Computed values

We ran MACE-MPA-0 (machine-learned potential) on Ag₂CuSn (P3m1, No. 156) and found that its E_form is 0.15 eV per atom.

We ran TPSS on 4H-SiC (starting from P63mc structure 1) (remark: doubtful: it includes the strain energy of another functional's geometry) and found that its E_form is -0.37 eV per atom. When SiC (P63mc) is measured, the formation enthalpy is -66.6 kJ/mol (4H).

When W₃TiSi₅ (Cm, No. 8) is calculated with TPSS (remark: doubtful: it includes the strain energy of another functional's geometry), the E_form is -0.33 eV per atom.

We ran PET-OMat-S (machine-learned potential) on CoNi7SiGe7 (Cm) and found that its E_form is -0.31 eV per atom.

When KCo₂In₉ (P6/mmm, No. 191) is calculated with LAK (remark: doubtful: it includes the strain energy of another functional's geometry), the E_form is -0.02 eV per atom.

We ran LDA on InGa4N4Sb (R3m) and found that its E_form is -0.36 eV per atom.

When Ca2ZnGe3H2 (Pm) is calculated with PBEsol (remark: doubtful: it includes the strain energy of another functional's geometry), the E_form is -0.40 eV per atom.

We ran PBE on Sc3MnGe3 (Pnma) and found that its E_form is -0.68 eV per atom.

We ran LDA on Ge₃N₄ (I-43d, No. 220) (remark: doubtful: it includes the strain energy of another functional's geometry) and found that its E_form is -0.34 eV per atom. In the lab, Ge3N4 (phase not stated) shows a formation enthalpy of -0.0917 eV/atom (298 K).

When Ba₂PbSnO₆ (P4/mmm, No. 123) is calculated with PBE (remark: doubtful: it includes the strain energy of another functional's geometry), the E_form is -1.92 eV per atom.

When cubic perovskite YAlO3 (Pm-3m) is calculated with LDA, the E_form is -3.68 eV per atom. Measurements on YAlO3 (perovskite, Pnma) find a formation enthalpy of -1813.4 kJ/mol, or -3.7589 eV/atom (298 K).

We ran PET-OMAD-S (machine-learned potential) on NbAgSi₂ (P4/nmm, No. 129) and found that its E_form is -0.31 eV per atom.

When Ce2AuO4 (I4/mmm) is calculated with SevenNet-l3i5 (machine-learned potential), the E_form is -2.38 eV per atom.

We ran PET-OMat-S (machine-learned potential) on Mo3Ru3Ge2Si (P-6) and found that its E_form is -0.13 eV per atom.

When Pt6GaBi (P4/mmm) is calculated with PBE, the E_form is -0.23 eV per atom.

We ran PBEsol on TiMoN (C2) and found that its E_form is -0.98 eV per atom.

We ran vdW-DF-cx on Mg₂TiGeO₆ (R3, No. 146) (remark: doubtful: it includes the strain energy of another functional's geometry) and found that its E_form is -2.70 eV per atom.

When PtPdNi2Ge4 (Pm) is calculated with LDA, the E_form is -0.45 eV per atom.

When Fe₂PtNi (Cmmm, No. 65) is calculated with PBEsol (remark: doubtful: it includes the strain energy of another functional's geometry), the E_form is -0.11 eV per atom.

We ran PBEsol on InAlSb₂ (R3m, No. 160) and found that its E_form is -0.08 eV per atom.

When TiHf (Pmm2, No. 25) is calculated with BLYP, the E_form is 0.01 eV per atom.

We ran PBE on B3NP2 (Imm2) (remark: doubtful: it includes the strain energy of another functional's geometry) and found that its E_form is -0.36 eV per atom.

We ran PBE on Cs₂AuAlI₆ (P4/mmm, No. 123) and found that its E_form is -0.95 eV per atom.

When BiSb₃Se₆ (Cm, No. 8) is calculated with MACE-MPA-0+D3(BJ) (machine-learned potential), the E_form is -0.34 eV per atom.